Simulation summary

| Formula | Space group | System | Functional | Remark | Result |
|---|---|---|---|---|---|
| OSG (SiCOH) with two methyl groups per three Si atoms (modeled as Si27C18O45H54) | - | reaction Si-CH3 + H2 → Si-H + CH4 of one molecule with one Si-CH3 bond, single site chosen for a low-energy transition state: bond length 1.84 Å, Si under attack with 3 O and 1 C neighbors, departing C with 3 H and 1 Si neighbors and angles to the bond of 110°, 111° and 112° | transition-state theory on r²SCAN+rVV10 | not checked against measurements; the glass is a bond-switching model; other bonds change too; no tunnelling or back reaction | log10 of the attempt frequency in s⁻¹ at 900 °C, including the zero-point energy factor 9.5 |
| Cu3Pt9B5 | P-62m | r2SCAN-relaxed structure | HSE06 hybrid DFT | - | product of bulk resistivity and electron mean free path for current along a, with constant mean free path 61.9 ×10⁻¹⁶ Ω m²; ρ₀λ product along c (constant mean free path approximation) 11.4 ×10⁻¹⁶ Ω m²; ρλ (constant λ, from direction-averaged σ) 25.0 ×10⁻¹⁶ Ω m² |
| gas-phase reaction GaH2(vinyl) → GaH2 + vinyl | - | - | ωB97M(2)//PBE0-D3(BJ) | not checked against measurements | DH_298 (bond dissociation enthalpy) 360.9 kJ mol⁻¹ |
| chlorine-passivated (2×1) reconstruction of the silicon (001) surface, outside the reaction site | - | reaction Ga(C2H5)3(g) → Ga(C2H5)2* + C2H5* (dissociative adsorption) at the two atoms of one dimer (bare Si and bare Si), periodic surface cell, 2.36 nm² | HSE06-D3(BJ)//r²SCAN+rVV10 | not checked against measurements | product energy referenced to the separated reactants -3.12 eV |
| CNC(CH3)(O)NC/Rh(111) | - | - | rev-vdW-DF2 | - | net Bader charge of the adsorbate -0.98 e; work function shift on adsorption at 1 adsorbate per 1.01 nm² 0.07 eV; highest harmonic vibrational frequency of the adsorbate 3064 cm-1 |
| Al(CH3) adsorbed on Ru(10-15) | - | cell cross-section 1.35 nm^2 | optB88-vdW//rev-vdW-DF2 | not checked against measurements | integral formation energy per adsorbate at 0.7 nm⁻², Al(s)/CH4(g)/H2(g) references -1.75 eV; integral formation energy per adsorbate at 3.0 nm⁻², Al(s)/CH4(g)/H2(g) references -1.63 eV; integral formation energy per adsorbate at 4.4 nm⁻², Al(s)/CH4(g)/H2(g) references -1.58 eV; integral formation energy per adsorbate at 8.9 nm⁻², Al(s)/CH4(g)/H2(g) references -1.24 eV; integral formation energy per adsorbate at 11.8 nm⁻², Al(s)/CH4(g)/H2(g) references -0.93 eV |
| an isolated pair of neutral Nb atoms | - | lowest electronic state found | scalar-relativistic r²SCAN | - | energy of the HOMO with the atoms 0.7 Å apart -3.72 eV; energy of the HOMO with the atoms 0.8 Å apart -3.96 eV; energy of the HOMO with the atoms 0.9 Å apart -4.61 eV; energy of the HOMO with the atoms 1 Å apart -6.12 eV; energy of the HOMO with the atoms 1.1 Å apart -5.63 eV; energy of the HOMO with the atoms 1.2 Å apart -4.70 eV |
| amorphous SiO2 surface bearing 4.1 OH groups per nm² | - | reaction O-H* + HfCp2Me2 → O-Hf(C5H5)2Me* + CH4 (HfCp2Me2 = bis(cyclopentadienyl)dimethylhafnium), 1.45 nm² surface unit cell, gas-phase pressure of 10 Pa | transition-state theory on ωB97M-V//r²SCAN+rVV10 | r2SCAN+rVV10 missed its lab check on sticking probabilities; a lower path may exist; one patch of a glass that a learned potential made; the slab has a lower form | Arrhenius activation energy for reaction from the adsorbed state (250 °C) 0.56 eV; decadic logarithm of the rate coefficient in s⁻¹ for reaction out of the adsorbed state at 250 °C 7.1; log kb (base 10, backward reaction, s⁻¹) at 250 °C -9.1; log10 of the fraction of impinging molecules that react at 250 °C -0.2 |
| GaInZnO4 | R3m | indium-site vanadium, ordered structure, +2 charge state, defect concentration 1×10²⁰ cm⁻³, electron-phonon scattering neglected | r²SCAN + T-matrix and Boltzmann transport | this method missed its lab check on dopants that give free carriers; the defect's scattering is probably a little low; the change in the bonds probably reaches beyond the atoms calculated; the real, disordered material conducts heat much less well | 300 K lattice thermal conductivity k⊥c 20.0 W/mK; lattice contribution to the thermal conductivity in the c direction at room temperature 16.2 W/mK |
| F⁻-assisted Si–O hydrolysis step in the aqueous etching of SiO2 (modeled by the Si(OH)2F-OSi(OH)3 cluster) | - | 3 extra explicit H2O, [etchant] = 1 M, associative pathway | PBE0-D3(BJ)/SMD//B3LYP-D4 | this method missed its lab check | Gibbs free energy of the reactant complex relative to the separated reactants at 25 °C -21.1 kJ mol⁻¹; Gibbs free energy at 25 °C of adduct intermediate Int1 referenced to the infinitely separated reactants 15.8 kJ mol⁻¹; free energy of the hydrogen-transfer transition state TS2 with respect to the isolated reactants at 25 °C 25.3 kJ mol⁻¹; second-intermediate free energy referenced to the free reactants (adduct, 25 °C) 19.8 kJ mol⁻¹; ΔG(TS3, Si–O cleavage + H transfer) vs. separated reactants at 25 °C 45.4 kJ mol⁻¹; free energy of the product complex with respect to the isolated reactants at 25 °C -2.9 kJ mol⁻¹ |
| gas-phase reaction Y(NEt2)3 + NH3 → Y(NH2)(NEt2)2 + HNEt2 | - | - | PBE0-D3(BJ) | not checked against measurements; the saddle lies below the separated products; the reactants first form a complex; the barrier from the reactants' complex may be much higher | ΔH‡ (298 K), one step, relative to separated reactants -59.6 kJ mol⁻¹; entropic term ΔS‡ of the one-step barrier at 298 K and 1 bar, measured from separated reactants -144 J/(mol K) |
| bare Mo(110) | - | reaction MoCp2H2 → C10H11Mo* + H* (by C-H scission; MoCp2H2 = bis(cyclopentadienyl)dihydridomolybdenum) at a full inhibitor layer of acetylacetone (enol) (bound by Hacac → C5H7O2* + ½ H2; 3.3 per nm²), 1.54 nm² cell, gas at 10 Pa | transition-state theory on rev-vdW-DF2//r²SCAN+rVV10 | not checked against measurements; a higher saddle may lie on the way; a product has no bond to the surface, and might desorb; with estimated vibrations | log kb (base 10, backward reaction, s⁻¹) at 250 °C -5.2 |